Calculated properties

- the gas-phase protolysis HfI4 + HCl → HfClI3 + HI: transition-state theory with Eckart tunneling on PBE0-D3(BJ)//ωB97X-D3(BJ) (remark: the same calculation in ωB97M-V missed its lab check on rates) log10 of the bimolecular rate constant in cm³/(molecule·s) at 100 °C (high-pressure limit) -14.7, log10 of the bimolecular rate constant in cm³/(molecule·s) at 200 °C (high-pressure limit) -14.2, log10 of the bimolecular rate constant in cm³/(molecule·s) at 300 °C (high-pressure limit) -13.8, log10 of the bimolecular rate constant in cm³/(molecule·s) at 400 °C (high-pressure limit) -13.5
- protonolysis reaction SiH₂Cl₂(g) + HN(CH₃)₂(g) → SiH₂ClN(CH₃)₂(g) + HCl(g): transition-state theory with Eckart tunneling on ωB97M-V//ωB97X-D3(BJ) (remark: this method missed its lab check on rates) log10 of the bimolecular rate constant in cm³/(molecule·s) at 100 °C (high-pressure limit) -15.5, log10 of the bimolecular rate constant in cm³/(molecule·s) at 200 °C (high-pressure limit) -15.3, log10 of the bimolecular rate constant in cm³/(molecule·s) at 300 °C (high-pressure limit) -15.1, log10 of the bimolecular rate constant in cm³/(molecule·s) at 400 °C (high-pressure limit) -15.0
- homogeneous gas reaction MoOCl₃ + NH₃ → Mo(NH₂)(OH)Cl₃ (addition route): transition-state theory with Eckart tunneling on CCSD(T)//ωB97X-D3(BJ) (remark: not checked against measurements; may be far slower at low pressure; the pair may be trapped as a complex; its basis overbinds saddles with such heavy atoms, so the barrier is probably too low) log10 of the bimolecular rate constant in cm³/(molecule·s) at 100 °C (high-pressure limit) -29.2, log10 of the bimolecular rate constant in cm³/(molecule·s) at 200 °C (high-pressure limit) -26.2, log10 of the bimolecular rate constant in cm³/(molecule·s) at 300 °C (high-pressure limit) -24.1, log10 of the bimolecular rate constant in cm³/(molecule·s) at 400 °C (high-pressure limit) -22.6
- the gas-phase oxidative addition NbCp(CO)3 + Si2H6 → Nb(SiH3)2Cp(CO)3: transition-state theory with Eckart tunneling on r2SCAN-D4//ωB97X-D3(BJ) (remark: the same calculation in ωB97M-V missed its lab check on rates; overstated, as the saddle lies below the reactants; may be far slower at low pressure) log10 of the bimolecular rate constant in cm³/(molecule·s) at 100 °C (high-pressure limit) -12.6, log10 of the bimolecular rate constant in cm³/(molecule·s) at 200 °C (high-pressure limit) -13.1, log10 of the bimolecular rate constant in cm³/(molecule·s) at 300 °C (high-pressure limit) -13.5, log10 of the bimolecular rate constant in cm³/(molecule·s) at 400 °C (high-pressure limit) -13.7
- gas-phase silylation reaction SiH₂Cl₂ + Si₂H₆ → SiH₃SiH₂Cl + SiH₃Cl: transition-state theory with Eckart tunneling on r2SCAN-D4//ωB97X-D3(BJ) (remark: not checked against measurements) log10 of the bimolecular rate constant in cm³/(molecule·s) at 100 °C (high-pressure limit) -45.0, log10 of the bimolecular rate constant in cm³/(molecule·s) at 200 °C (high-pressure limit) -38.5, log10 of the bimolecular rate constant in cm³/(molecule·s) at 300 °C (high-pressure limit) -34.3, log10 of the bimolecular rate constant in cm³/(molecule·s) at 400 °C (high-pressure limit) -31.2
- the gas-phase addition WOCl4 + SiH2Cl2 → W(SiH2ClO)Cl5: transition-state theory with Eckart tunneling on PW6B95-D3(BJ)//ωB97X-D3(BJ) (remark: not checked against measurements; may be far slower at low pressure) log10 of the bimolecular rate constant in cm³/(molecule·s) at 100 °C (high-pressure limit) -26.3, log10 of the bimolecular rate constant in cm³/(molecule·s) at 200 °C (high-pressure limit) -23.9, log10 of the bimolecular rate constant in cm³/(molecule·s) at 300 °C (high-pressure limit) -22.4, log10 of the bimolecular rate constant in cm³/(molecule·s) at 400 °C (high-pressure limit) -21.3
- the gas-phase abstraction Ru(cymene)(tmm) + H → Ru(cyclo[C(CH(CH2)(CH3))CHCHC(CH3)CHCH])(tmm) + H2, cymene: p-cymene, tmm: trimethylenemethane: transition-state theory with Eckart tunneling on PBE0-D3(BJ)//ωB97X-D3(BJ) (remark: not checked against measurements) log10 of the bimolecular rate constant in cm³/(molecule·s) at 100 °C (high-pressure limit) -14.5, log10 of the bimolecular rate constant in cm³/(molecule·s) at 200 °C (high-pressure limit) -13.8, log10 of the bimolecular rate constant in cm³/(molecule·s) at 300 °C (high-pressure limit) -13.2, log10 of the bimolecular rate constant in cm³/(molecule·s) at 400 °C (high-pressure limit) -12.8
- gas-phase reaction CH3CH2SH + Si(OCH3)(OSiH3)3 → CH3OH + Si(OSiH3)3(SCH2CH3), second reactant: a molecular model of a methoxy group; surface modeled: silica: transition-state theory with Eckart tunneling on r2SCAN-D4//ωB97X-D3(BJ) (remark: not checked against measurements) log10 of the bimolecular rate constant in cm³/(molecule·s) at 100 °C (high-pressure limit) -32.9, log10 of the bimolecular rate constant in cm³/(molecule·s) at 200 °C (high-pressure limit) -29.6, log10 of the bimolecular rate constant in cm³/(molecule·s) at 300 °C (high-pressure limit) -27.3, log10 of the bimolecular rate constant in cm³/(molecule·s) at 400 °C (high-pressure limit) -25.7
- the gas-phase ligand exchange Al(CH3)2Cl + SiH2Cl2 → Al(CH3)Cl2 + SiH2ClCH3: transition-state theory with Eckart tunneling on ωB97M-V//ωB97X-D3(BJ) (remark: not checked against measurements) log10 of the bimolecular rate constant in cm³/(molecule·s) at 100 °C (high-pressure limit) -26.3, log10 of the bimolecular rate constant in cm³/(molecule·s) at 200 °C (high-pressure limit) -24.0, log10 of the bimolecular rate constant in cm³/(molecule·s) at 300 °C (high-pressure limit) -22.4, log10 of the bimolecular rate constant in cm³/(molecule·s) at 400 °C (high-pressure limit) -21.3
- formation of Ta(N(CH₃)₂)Cl₄ and Al(N(CH₃)₂)2Cl from TaCl₅ and Al(N(CH₃)₂)3 via gas-phase ligand exchange: transition-state theory with Eckart tunneling on PW6B95-D3(BJ)//ωB97X-D3(BJ) (remark: not checked against measurements; in ωB97M-V at 300 °C it's limited by collisions, so only an upper bound; a lower saddle may exist; overstated, as the saddle lies below the reactants; the pair may be trapped as a complex) log10 of the bimolecular rate constant in cm³/(molecule·s) at 100 °C (high-pressure limit) -9.7, log10 of the bimolecular rate constant in cm³/(molecule·s) at 200 °C (high-pressure limit) -9.6, log10 of the bimolecular rate constant in cm³/(molecule·s) at 300 °C (high-pressure limit) -9.7, log10 of the bimolecular rate constant in cm³/(molecule·s) at 400 °C (high-pressure limit) -10.1
- the gas-phase protolysis RhF6 + HI → RhF5I + HF: transition-state theory with Eckart tunneling on PW6B95-D3(BJ)//ωB97X-D3(BJ) (remark: the same calculation in ωB97M-V missed its lab check on rates; in ωB97M-V at 300 °C it's limited by collisions, so only an upper bound; needs a change of spin, so may be far slower; overstated, as the saddle lies below the reactants; a path in another spin may be far faster) log10 of the second-order rate constant (cm^3 molecule^-1 s^-1) for the S = 3/2 pathway at 100 °C in the infinite-pressure limit -9.6, log10 of the second-order rate constant (cm^3 molecule^-1 s^-1) for the S = 3/2 pathway at 200 °C in the infinite-pressure limit -9.6, log10 of the second-order rate constant (cm^3 molecule^-1 s^-1) for the S = 3/2 pathway at 300 °C in the infinite-pressure limit -9.5, log10 of the second-order rate constant (cm^3 molecule^-1 s^-1) for the S = 3/2 pathway at 400 °C in the infinite-pressure limit -9.5
- the gas-phase addition MoO2I2 + H2O → MoO(OH)2I2: transition-state theory with Eckart tunneling on CCSD(T)//ωB97X-D3(BJ) (remark: not checked against measurements; may be far slower at low pressure; its basis overbinds saddles with such heavy atoms, so the barrier is probably too low) log10 of the bimolecular rate constant in cm³/(molecule·s) at 100 °C (high-pressure limit) -25.4, log10 of the bimolecular rate constant in cm³/(molecule·s) at 200 °C (high-pressure limit) -23.1, log10 of the bimolecular rate constant in cm³/(molecule·s) at 300 °C (high-pressure limit) -21.4, log10 of the bimolecular rate constant in cm³/(molecule·s) at 400 °C (high-pressure limit) -20.3
- vapor-phase ligand metathesis of HfCl₄ with SiH₂I₂ giving HfCl₃I and SiH₂ClI: transition-state theory with Eckart tunneling on CCSD(T)//ωB97X-D3(BJ) (remark: not checked against measurements; its basis overbinds saddles with such heavy atoms, so the barrier is probably too low) log10 of the bimolecular rate constant in cm³/(molecule·s) at 100 °C (high-pressure limit) -26.3, log10 of the bimolecular rate constant in cm³/(molecule·s) at 200 °C (high-pressure limit) -23.9, log10 of the bimolecular rate constant in cm³/(molecule·s) at 300 °C (high-pressure limit) -22.3, log10 of the bimolecular rate constant in cm³/(molecule·s) at 400 °C (high-pressure limit) -21.1
- gas-phase abstraction Ru(dmpd)2 + OH → Ru(CH3C(CH2)CHC(CH2)CH2)(dmpd) + H2O, dmpd: 2,4-dimethylpentadienyl: transition-state theory with Eckart tunneling on PBE0-D3(BJ)//ωB97X-D3(BJ) (remark: not checked against measurements; overstated, as the saddle lies below the reactants) log10 of the bimolecular rate constant in cm³/(molecule·s) at 100 °C (high-pressure limit) -9.6, log10 of the bimolecular rate constant in cm³/(molecule·s) at 200 °C (high-pressure limit) -10.2, log10 of the bimolecular rate constant in cm³/(molecule·s) at 300 °C (high-pressure limit) -10.6, log10 of the bimolecular rate constant in cm³/(molecule·s) at 400 °C (high-pressure limit) -10.8
- gas-phase abstraction Ru(PhEt)(chd) + CH3 → Ru(cyclo[C(CHCH3)CHCHCHCHCH])(chd) + CH4, PhEt: ethylbenzene, chd: 1,3-cyclohexadiene: transition-state theory with Eckart tunneling on r2SCAN-D4//ωB97X-D3(BJ) (remark: not checked against measurements) log10 of the bimolecular rate constant in cm³/(molecule·s) at 100 °C (high-pressure limit) -16.3, log10 of the bimolecular rate constant in cm³/(molecule·s) at 200 °C (high-pressure limit) -15.7, log10 of the bimolecular rate constant in cm³/(molecule·s) at 300 °C (high-pressure limit) -15.3, log10 of the bimolecular rate constant in cm³/(molecule·s) at 400 °C (high-pressure limit) -15.0
- the gas-phase silylation Ru(MeCp)2 + SiH4 → Ru(MeCp)(SiH3) + MeCpH, MeCpH: 1-methylcyclopentadiene: transition-state theory with Eckart tunneling on PBE0-D3(BJ)//ωB97X-D3(BJ) (remark: not checked against measurements; in ωB97M-V at 300 °C it's limited by the products' separation, so only an upper bound) log10 of the bimolecular rate constant in cm³/(molecule·s) at 100 °C (high-pressure limit) -46.1, log10 of the bimolecular rate constant in cm³/(molecule·s) at 200 °C (high-pressure limit) -37.5, log10 of the bimolecular rate constant in cm³/(molecule·s) at 300 °C (high-pressure limit) -31.9, log10 of the bimolecular rate constant in cm³/(molecule·s) at 400 °C (high-pressure limit) -28.0